Calculated properties

## thermal ALD of NiSi on Ni/Si-terminated NiSi(111) from Ni(tmeda)Cl2, then SiH3N(CH3)2, doses: 10 Pa for 2 s then 100 Pa for 10 s, with 5 s purges, tmeda: tetramethylethylenediamine
a mean-field microkinetic model on RPBE//rev-vdW-DF2 (worse than guessing on published processes) results
remark: this model missed its lab check; growth from the precursor alone may be false; the model has no sink for the precursor's carbon, so any that stays limits growth; some by-products' volatility is assumed; the precursor may be bound too weakly, as this method favours another spin; self-limited growth; the amount may depend on the film's assumed reach
net Ni deposition per ALD cycle at 400 °C: 3.6 atoms/nm²
net Si deposition per ALD cycle at 400 °C: 2.7 atoms/nm²